{"formula": "SiH3I", "sg": "No. 36", "xc": "r²SCAN+D4", "total magnetic moment per atom [Bohr magnetons per atom]": 0.00}
{"formula": "Mg2SeS", "sg": "R-3m", "xc": "r²SCAN+rVV10", "total magnetic moment per atom [Bohr magnetons per atom]": 0.00}
{"formula": "GdMgPb", "sg": "No. 139", "xc": "r²SCAN", "total magnetic moment per atom [Bohr magnetons per atom]": 0.00}
{"formula": "cubic Laves phase ZrIr2", "xc": "r²SCAN", "total magnetic moment per atom [Bohr magnetons per atom]": 0.00}
{"formula": "Sr2GeS4", "sg": "No. 11", "xc": "r²SCAN", "total magnetic moment per atom [Bohr magnetons per atom]": 0.00}
{"formula": "CaPtO3", "sg": "P6322", "xc": "HSE", "total magnetic moment per atom [Bohr magnetons per atom]": 0.00}
{"formula": "Be2MoN3", "sg": "No. 194", "xc": "r²SCAN", "remark": "the magnetic order is undecided", "total magnetic moment per atom [Bohr magnetons per atom]": 0.10}
{"formula": "Cs2CdICl3", "sg": "No. 11", "xc": "r²SCAN+rVV10", "total magnetic moment per atom [Bohr magnetons per atom]": 0.00}
{"formula": "Na2FeCrS4", "sg": "No. 13", "xc": "r²SCAN", "total magnetic moment per atom [Bohr magnetons per atom]": 0.00}
{"formula": "CsRb4I5", "sg": "Pmma", "xc": "r²SCAN", "total magnetic moment per atom [Bohr magnetons per atom]": 0.00}
{"formula": "Cs4ThO4", "sg": "No. 12", "xc": "r²SCAN+rVV10", "total magnetic moment per atom [Bohr magnetons per atom]": 0.00}
{"formula": "La2CuTiO6", "sg": "No. 2", "xc": "r²SCAN", "total magnetic moment per atom [Bohr magnetons per atom]": 0.00}